Calculated properties

Task: estimate the r2SCAN+rVV10 result for a 5-atom Ni cluster on TiN(111) capped by 1 ML F occupying the N sites of the following layer (most stable 3D or vertical isomer) (remark: an idealized termination).
Answer: shortest Ni-Ni distance in the cluster 2.25 Å, minimum distance to surface F atoms 2.01 Å, Q_Bader of the cluster 0.62 e, Σm_Hirshfeld over the cluster atoms (spin only) 4.7 μ_B and E_adh, frozen free-cluster reference (positive = bound) 1.31 eV